Pt₂ZnGa₂ [P-3m1] by DFT-r2SCAN => formation energy -0.63 eV per atom
LiAlSiSe₄ [I-4] by PET-OMat-S (machine-learned potential) (remark: without LO-TO splitting) => highest zone-center phonon 401 cm⁻¹